First-principles data

formula & space group & theory & result \\
\hline
PdRhNaSb & P4/nmm & PBEsol & mass density 8.99 g/cm3; Fermi-level density of states 0.38 per eV per atom \\
Ba2AuAs & Cmcm & r2SCAN+rVV10 & mass density 6.23 g/cm3; energy above the convex hull of competing phases 141 meV/atom; atomization energy per atom 3.84 eV/atom; Fermi-level density of states 0.43 per eV per atom \\
MnCs₃O₄ & Pnma & r2SCAN+U & mass density 4.71 g/cm3; energy above the convex hull of competing phases -165 meV/atom \\
Nb₉TaSc₁₀O₄₀ & C2 & r2SCAN & mass density 4.90 g/cm3; energy above the convex hull of competing phases 37 meV/atom; atomization energy per atom 7.00 eV/atom \\